First-principles data

Ru [P6₃/mmc, no. 194], (0001) cleavage through a layer of substitutional P on Ru sites, 3.95 P per nm² or 1 per 4 primitive cells of the plane, neutral cell, cut between atomic planes 2.13 Å apart / PBEsol on rescaled r²SCAN geometries (remark: not checked against measurements) / ideal work of separation to form two relaxed surfaces 5.03 J m-2
Al2O3 [R-3c], cleavage on the (11-20) plane, corundum-type structure, cut between atomic planes 0.54 Å apart, with O outermost on both sides / r2SCAN (remark: not checked against measurements) / ideal work of separation to form two surfaces relaxed with (1×1) periodicity 4.58 J m-2 / unrelaxed cleavage energy (total for both faces) 6.07 J m-2 / maximum traction under rigid separation 49.7 GPa / opening δ at σ_max 0.45 Å / rigid W_sep per broken bond 1.69 eV
RuAl [Pm3̄m, no. 221], (210) cleavage, cut between atomic planes 0.67 Å apart, with Ru outermost on one side and Al on the other / PBEsol on rescaled r²SCAN geometries (remark: not checked against measurements; may be of another magnetic state) / ideal work of separation to form two surfaces relaxed with (1×1) periodicity 5.68 J m-2 / unrelaxed cleavage energy (total for both faces) 5.94 J m-2 / critical stress σc for rigid cleavage, estimated at the r²SCAN peak-stress opening 35.5 GPa
TaN [Fm3̄m, no. 225], (100) cleavage, cut between atomic planes 2.20 Å apart, with Ta and N outermost on both sides / RPBE on rescaled r²SCAN geometries (remark: not checked against measurements; may be of another magnetic state; in r2SCAN the structure is unstable, or nearly so, even before it's strained; may depend on the slab's thickness) / ideal work of separation to form two surfaces relaxed with (1×1) periodicity 1.456 J m-2
Pt [Fm3̄m, no. 225], cleavage along a (111) plane decorated with H interstitials, 3.72 H per nm² or 1 per 4 primitive cells of the plane, neutral cell, cut between atomic planes 2.27 Å apart / r²SCAN+rVV10 on r²SCAN geometries (remark: not checked against measurements) / ideal work of separation to form two relaxed surfaces 3.49 J m-2
Co [P6₃/mmc, no. 194], (0001) cleavage through a layer of substitutional Cu on Co sites, 4.78 Cu per nm² or 1 per 4 primitive cells of the plane, neutral cell, cut between atomic planes 1.98 Å apart / r²SCAN+rVV10 on rescaled PBEsol geometries (remark: not checked against measurements) / ideal work of separation to form two relaxed surfaces 4.86 J m-2
Al [Fm-3m], cleavage through a sheet of Pd on Al sites in the (111) plane, 3.63 Pd per nm² or 1 per 4 primitive cells of the plane, neutral cell, cut between atomic planes 2.30 Å apart / PBEsol on rescaled r²SCAN geometries (remark: not checked against measurements) / ideal work of separation to form two relaxed surfaces 1.955 J m-2
GaSb [F4̄3m, no. 216], (110) cleavage, cut between atomic planes 2.17 Å apart, with Ga and Sb outermost on both sides / PBEsol on rescaled r²SCAN geometries (remark: not checked against measurements) / ideal work of separation to form two surfaces relaxed with (1×1) periodicity 1.125 J m-2 / unrelaxed cleavage energy (total for both faces) 1.915 J m-2 / critical stress σc for rigid cleavage, estimated at the r²SCAN peak-stress opening 12.1 GPa